First-principles data

PBEsol+U run on ordered Sr0.5Ca0.5Zn2P2 (space group C2/m) (remark: doubtful: it includes the strain energy of another functional's geometry) finished: mixing energy relative to CaZn2P2 and SrZn2P2 in the P-3m1 structure = 5.680 meV per atom